| crystal | space group | theory | result |
|---|---|---|---|
| cobalt manganese selenide CoMnSe2 | Pmc2_1, #26 | r2SCAN+rVV10 | max. atomic moment 4.19 μ_B; magnetization 0.26 T; energetic preference for ferromagnetism over the lowest-lying alternative ordering -184.7 meV per magnetic atom |
| silver tetrafluoroaurate | P4/mcc, #124 | HSE06 | computed E_g^dir 3.16 eV; ρ 6.30 g cm⁻³; energy relative to the most stable decomposition products 52 meV atom⁻¹ |
| Y2GeI2 | P-3m1, #164 | r2SCAN+D4 | ρ 5.06 g cm⁻³; energy relative to the most stable decomposition products -57 meV atom⁻¹ |
| Li2HfSe2S | Immm, #71 | HSE06 | net magnetic moment μ 0.00 μ_B/atom |